DFT results

| formula | symmetry | system | functional | remark | result |
|---|---|---|---|---|---|
| pristine Ru(0001) surface | - | etch step CF4(g) → CF3 (on 1 Ru) + F (on 3 Ru) (CF4 breaking its C-F bond), 1.01 nm² surface cell | RPBE//r2SCAN+rVV10 | not checked against measurements | adsorption energy before reaction (negative if bound) 0.19 eV; reaction energy (from the separated reactants to the product) 0.17 eV |
| clean copper (111) surface | - | ordered monolayer of the alkyne C6H10 (R-C≡CH → RCC* + ½ H2, R = butyl), areal density 5.21 nm⁻², 2-molecule supercell | rev-vdW-DF2 | - | number of gauche bonds in the tails 0 per cell; mean number of bonds to the surface 4 per molecule; mean bond length from the molecule's C to the surface's Cu 2.11 Å |
| non-crystalline InGaZnO4 | - | Ga atom (bonded to 4 O; 3.63 Å from the defect) at interstitial H (charge +1; as a hydroxyl; nearest metals Zn at 2.5 Å, In at 2.6 Å, Ga at 3.0 Å, In at 3.0 Å and In at 3.2 Å) | r2SCAN meta-GGA | not checked against measurements; a learned potential made the glass; includes a lasting rearrangement of the glass; without the cell's charged background, about 0.2 eV higher per unit of positive charge; with the core hole its sign may differ | initial-state Ga 1s binding-energy shift (relative to its element's mean in the defect-free film) -0.08 eV; initial-state Ga 1s binding-energy shift (relative to the same atom without the defect) -0.28 eV |
| free-standing (100) slab of antipolar orthorhombic (Pbca) ZrO2 with 3 cation layers | - | bare slab, Miller indices for a 10.1 × 5.3 × 5.1 Å cell | r2SCAN+rVV10 | not checked against measurements; it may have no barrier to the lower form; only metastable | surface stress along the cell's 5.08 Å edge (positive if tensile) -1.12 N/m; surface stress perpendicular to the cell's 5.08 Å edge (positive if tensile) -0.62 N/m; magnitude of the shear surface stress along the cell's 5.08 Å edge 0.46 N/m |
| the reactant complex of the gas-phase abstraction Ta(CH3)3Cl2 + H → Ta(CH3)3Cl + HCl | - | doublet | ωB97X-D3(BJ) | - | entropy at 298 K and 1 bar relative to the separated reactants -94.0 J/(mol K); Ta-H distance (additional bond between the two reactants) 1.91 Å; Ta-H Mayer bond order (additional bond between the two reactants) 0.49; total Hirshfeld charge on the first reactant's atoms -0.04 e; net spin population on the first reactant's atoms 0.71 |
| the gas-phase dissociative electron attachment e⁻ + SnH3Cl → SnH2Cl⁻ + H | - | - | CCSD(T)//ωB97X-D3(BJ) | not checked against measurements | thermochemical threshold energy at 0 K 0.59 eV |
| peroxide state of self-trapped holes (charge +2) in amorphous Ga-Zn oxide with cation ratio Ga:Zn = 1:2 | - | in a few-Å radius around an O site at the VB edge, original nearest neighbors Zn 1.86 Å, Zn 1.87 Å, Zn 1.87 Å | HSE06 (relaxed in HSE06) | a learned potential made the glass; not checked against measurements, and a related check on crystals missed; one site in one model; the holes would rather be in the valence band | transition level below conduction band (+2/+1) 2.72 eV; transition level above valence band (+2/+1) -0.13 eV |
| the gas-phase reaction AlMe2(OMe) → AlMe2 + OMe | - | - | a collision-limit estimate on r2SCAN-D4//PBE0-D3(BJ) | not checked against measurements | log10 of an upper bound on the high-pressure rate constant in s⁻¹ (200 °C) -32.3; log10 of an upper bound on the high-pressure rate constant in s⁻¹ (300 °C) -23.5; log10 of an upper bound on the high-pressure rate constant in s⁻¹ (400 °C) -17.3 |
| first transition state in the aqueous cleavage of the In-O bond of In(OH)2(H2O)-OGa(OH)2(H2O) (a cluster model of an oxide of In, Ga, Zn or Sn, such as IGZO or ITO) by oxalic acid | - | 3 further explicit waters, etchant at 1 mol/L, a path on which the metal first binds the new group; at this point: In-O forms | ωB97M-V/SMD//B3LYP-D4 | - | In-O Wiberg bond order (bond to the leaving group) 0.43; intrinsic atomic orbital charge on the central In 1.70 e; intrinsic atomic orbital charge on the leaving O -0.84 e; In-O Wiberg bond order (forming bond) 0.10 |
| monoclinic HfO2 | - | Mg(Hf) center, charge 0, atom: Hf with 6 O at 2.04 to 2.20 Å, 3.7 Å from the defect | r2SCAN meta-GGA | - | Bader charge of Hf (ground state) 2.61 e; change in the Bader charge of Hf (from the perfect crystal) -0.04 e |
| hexagonal AlN | P63mc, No. 186 | Be substituting for Al at the I2 intrinsic stacking fault on (0001), in the q = -1 charge state | PBEsol on r2SCAN geometries | not checked against measurements | segregation energy (on the site nearest the fault plane, negative if bound, from the side of the polar fault on which the guest's energy is lower) 0.316 eV; segregation energy (on the lowest site near the fault, negative if bound, from the side of the polar fault on which the guest's energy is lower) 0.060 eV |
| CH4(ads) on bare β-phase Si3N4(0001) | - | undissociated, 0.67 molecules/nm² | ωB97M-V//r2SCAN+rVV10 | not checked against measurements; the surface is metastable, as it has a lower form; at best metastable, as a reacted form is lower in r2SCAN+rVV10 | adsorption energy (negative if bound) -0.41 eV |
| INT2 for Si–Ge cleavage by HF in the SiGe cluster model SiF3-GeH3 in aqueous solution | - | 3 further explicit waters, etchant at 1 mol/L, associative path; at this point: with the bond broken and a new group on the center | ωB97M-V/SMD//B3LYP-D4 | - | intrinsic atomic orbital charge on the central Si 2.20 e; intrinsic atomic orbital charge on the leaving Ge -0.33 e |
| O vacancy in amorphous In–Zn–O with a cation ratio In:Zn of 1:1 | - | O-site average, CN(O–In) = 3 | r2SCAN meta-GGA | a learned potential made the glass; not checked against measurements | energy relative to the average O site (charge +2) 0.09 eV |
| the aqueous conversion of [Zn(C5H5N)(H2O)5]²⁺ (octahedral, singlet, ligand bound by 1 ring N) to [Zn(C5H5N)(H2O)4]²⁺ (trigonal bipyramidal, singlet, ligand bound by 1 ring N) | - | balanced by liquid water; ligand, in any protonation state: pyridine | PBE0-D3(BJ)/SMD//B3LYP-D4 with no outer waters | not checked against measurements | standard Gibbs energy change at 25 °C 2.4 kJ/mol |
| gas-phase reaction e + Hf(O)H → HfH + O⁺ + 2e | - | - | B2GP-PLYP-D3(BJ)//ωB97X-D3(BJ) | not checked against measurements | thermochemical threshold energy at 0 K 21.60 eV |